cubic MgScIrNi (space group F-43m) by r2SCAN+rVV10 => formation energy per atom -0.57 eV per atom
Rh3CoGa4 (space group P4/mmm) by HSE (remark: doubtful: it includes the strain energy of another functional's geometry) => formation energy per atom -0.77 eV per atom
Sr8ZnAg (space group Cmmm) by r²SCAN => formation energy per atom -0.07 eV per atom
hexagonal TaMnGe (space group P-62m) by MACE-MPA-0 (machine-learned potential) => formation energy per atom -0.31 eV per atom
WRuNiSi3 (space group R3m) by BEEF-vdW (remark: doubtful: it includes the strain energy of another functional's geometry) => formation energy per atom -0.09 eV per atom
Gd2CoAl4Ge2 (space group I4/mmm) by HSE (remark: doubtful: it includes the strain energy of another functional's geometry) => formation energy per atom -0.64 eV per atom
ScHf3C2S2 (space group P3m1) by HSE (remark: doubtful: it includes the strain energy of another functional's geometry) => formation energy per atom -1.49 eV per atom
trigonal MoRhCo2 (space group P3m1) by r2SCAN+rVV10 (remark: doubtful: it includes the strain energy of another functional's geometry) => formation energy per atom 0.11 eV per atom
Al2PSb (space group Pmc21) by r²SCAN => formation energy per atom -0.44 eV per atom
rhombohedral Ge2O3 (space group R-3) by MACE-MPA-0 (machine-learned potential) (remark: doubtful: it includes the strain energy of another functional's geometry) => formation energy per atom -1.61 eV per atom
tetragonal Rb2TiBr2Cl4 (space group I4/mmm) by DFT-LDA => formation energy per atom -1.97 eV per atom
trigonal IrNi3Cu2 (space group P-3m1) by DFT-LDA (remark: doubtful: it includes the strain energy of another functional's geometry) => formation energy per atom 0.05 eV per atom
Zr2AuAl2 (space group C2/m) by r2SCAN+SOC (remark: doubtful: it includes the strain energy of another functional's geometry) => formation energy per atom -0.64 eV per atom
monoclinic BaSrGe4Sb4 (space group P2/m) by GGA-PBEsol => formation energy per atom -0.31 eV per atom
trigonal Ni2Ag2In5Bi (space group P3m1) by DFT-LDA (remark: doubtful: it includes the strain energy of another functional's geometry) => formation energy per atom 0.02 eV per atom
tetragonal LiMgWPd9 (space group I4/mmm) by AM05 (remark: doubtful: it includes the strain energy of another functional's geometry) => formation energy per atom -0.27 eV per atom